At the DD-r2SCANH level, ZrRuBr6 (P31m) shows a calculated E_g of 3.52 eV.

According to LDA, Mg4SnSe5 (Immm, No. 71) has a calculated E_g of 0.36 eV.

At the PBEsol level, MgPtAgIn (F-43m, No. 216) shows a K_0 of 118 GPa.

According to r2SCAN, Ba3LaN4 (I4/mmm, No. 139) (remark: doubtful) has a heat of formation of -0.48 eV atom⁻¹.